Calculated properties

| Crystal | Case | Theory | Remark | Result |
|---|---|---|---|---|
| interstitial O in a Ti₃AlC(001)/a-HfO₂/Ti₃AlC(001) stack | distance to the outermost electrode plane 1.8 Å, interface 2, sheet density 7.2×10¹³ cm⁻² | PBEsol | one site in one model | number of Bader electrons that the electrode gains from the defect -0.88; Bader charge of the O atom -1.49 e |
| oxygen vacancy in an O-rich Mo(110)/a-Al₂O₃/Mo(110) stack (6.2 additional O per nm²) | 5.9 angstrom from the electrode's outer atomic plane at interface no. 2, inside non-crystalline Al₂O₃, bonding partners 3 Al, 8.9×10¹³ per square centimetre | LAK | one site in one model; unstable Bader basins | number of Bader electrons that the electrode gains from the defect 0.01 |
| Si_Hf in an amorphous-HfO₂ stack between TiN(001) electrodes carrying 5.2×10¹⁴ additional O per cm² | 3.1 Å from the electrode's outer plane at interface 1, in the amorphous HfO2, at a site bonded to 1 N + 7 O, 8.6×10¹³ per cm² | HSE06 | one site in one model; the defect moves or rebonds away from this site | number of Bader electrons that the electrode gains from the defect -0.05; Bader charge of the Si atom 3.30 e |
| substitutional C at the O site in orthorhombic Hf₀.₅Zr₀.₅O₂ between TiN(111) electrodes with an excess of 5.6 O per nm² | d = 1.4 Å from the electrode's outermost plane, interface 1, 2 Hf + 3 Ti coordination, 6.3×10¹³ cm^-2 | LAK | one site in one model | number of Bader electrons that the electrode gains from the defect -0.70; Bader charge of the C atom -2.13 e |
| interstitial Cl in a stack of amorphous SiO2 between Mo(110) electrodes with 1.8 more O per nm² | 1.9 Å from the electrode's outer plane at interface 1, 8.9×10¹³ per cm² | LAK | one site in one model | number of Bader electrons that the electrode gains from the defect -0.58; Bader charge of the Cl atom -0.65 e |
| Cl at O's lattice site in an m-HfO₂(001) stack between TaN(001) electrodes | d = 2.2 Å from the electrode's outermost plane, interface 1, 2 Hf + 1 Ta coordination, 7.5×10¹³ cm^-2 | HSE06 | one site in one model | number of Bader electrons that the electrode gains from the defect 0.27; Bader charge of the Cl atom -0.76 e |
| C at O's lattice site in an m-ZrO₂(010) stack between TiN(001) electrodes, excess O 5.5 nm⁻² | d = 0.8 Å from the electrode's outermost plane, interface 1, 1 Ti + 2 Zr coordination, 9.2×10¹³ cm^-2 | PBEsol | one site in one model; the defect moves or rebonds away from this site; includes another atom's leaving its site | number of Bader electrons that the electrode gains from the defect 0.74; Bader charge of the C atom -0.35 e |
| oxygen vacancy in a metal-insulator-metal structure with amorphous Al₂O₃ and Pt(111) electrodes | 9.0 angstrom from the electrode's outer atomic plane at interface no. 2, inside non-crystalline Al₂O₃, bonding partners 3 Al, 9.9×10¹³ per square centimetre | LAK | one site in one model; run without spin | number of Bader electrons that the electrode gains from the defect 1.40 |